DFT results

reaction Mo((CH3)3CN)2* → Mo((CH3)3CN)* + (CH3)3CN* on Mo/N-terminated β-Mo2N(001)
functional: rev-vdW-DF2
Mo-N distance in the transition state (breaking bond): 2.80 Å
magnitude of the transition state's imaginary frequency (rigid slab): 84 cm-1
net Bader charge on the adsorbate in the transition state: -1.09 e
zero-point correction to the forward barrier: -0.03 eV

reaction Mo(N(CH3)2)4* → Mo(N(CH3)2)3* + N(CH3)2* on Mo(110) precovered with 11.4 Si per nm², 1.75 nm² of surface per periodic cell
functional: rev-vdW-DF2
remark: the surface itself rearranges; DFT didn't follow the whole path
Mo-N distance in the transition state (breaking bond): 2.02 Å
magnitude of the transition state's imaginary frequency (rigid slab): 72 cm-1
net Bader charge on the adsorbate in the transition state: 0.56 e
zero-point correction to the forward barrier: -0.02 eV